According to r2SCAN+rVV10, Sc3Ru2Cu (#65) has a N(E) within ~0.2 eV of EF of 0.401 states/eV per atom.

According to HSE12s+SOC, SrYAl4 (#216) (under biaxial strain of -1% in the (110) plane) has a cell volume per atom of 21.4 Å3/atom.

According to MACE-MPA-0 (machine-learned potential), MoCd4 (#229) has a cell volume per atom of 27.2 Å3/atom.

According to r2SCAN meta-GGA, Ca2MoO5 (C2) has a cell volume per atom of 15.0 Å3/atom.

According to HSE06 hybrid DFT, Ge2SnTeS3 (#8) has a cell volume per atom of 26.1 Å3/atom.

At the DFT-LDA level, Sr2Ag (Pnnm) (at 4 GPa) shows a cell volume per atom of 34.0 Å3/atom.

At the PET-OMat-S (machine-learned potential) level, SnSiO4 (#82) shows a cell volume per atom of 18.4 Å3/atom.

According to DFT (PBEsol), Mg2NiCu (#225) has a formation energy of -0.09 eV per atom.

According to HSE06 hybrid DFT, Hf2ZrTiO8 (#35) (under biaxial strain of +2.4% in the (001) plane) has a cell volume per atom of 12.4 Å3/atom.

At the MACE-MPA-0 (machine-learned potential) level, Rb3RhH6 (#225) (-2.4% strain along the [110] axis, no transverse cell relaxation) shows a strain energy Es of 1.406 meV/atom and a uniaxial stress σ (positive in tension) of -1.221 GPa.

At the PET-MAD-S 1.6+D3(BJ) (machine-learned potential) level, Cu2TeCl6 (#148) shows an elastic modulus C44 of 5.78 GPa and a Poisson's ratio from the Hill-averaged bulk and shear moduli of 0.284.

According to HISS+SOC, Ir2ZnSi (#123) (remark: doubtful) has an average band velocity magnitude at EF of 6.480 10⁵ m/s.